Hf4AgCu in C2/m, (100) surface, 17.0 Å film by DFT-LDA => density of states within about 0.2 eV of the Fermi level 1.086 states/eV per atom
(110) Al3NiRu surface in #107, 6.5 Å thin film by GGA-PBEsol => density of states within about 0.2 eV of the Fermi level 0.463 states/eV per atom